DFT results

Formula, Symmetry, Functional, Result
BaCuSF, P4/nmm, DFT (r2SCAN), "electrons per atom (filled shells, Ba 5p) 5.9; band centre from the valence band top (filled shells, Ba 5p) -12.89 eV; electrons per atom (filled shells, Cu 3d) 9.8; band centre from the valence band top (filled shells, Cu 3d) -1.88 eV; electrons per atom (filled shells, S 3p) 5.1; band centre from the valence band top (filled shells, S 3p) -3.60 eV"
V3W, Immm, DFT (r2SCAN), interband ε2 (3 eV) 21; interband ε2 (5 eV) 14
Mg(VO)₄(PO₄)₄, "P1, No. 1", hybrid DFT (HSE06), sizes of the largest moments within atomic spheres (V) 0.74 μB
C₂H₆Te₂, "C2/c, No. 15", r2SCAN+rVV10, energy above hull 137 meV/atom; cohesive energy 3.50 eV/atom; density 3.42 g/cm³; formation energy with spin-orbit coupling -0.054 eV/atom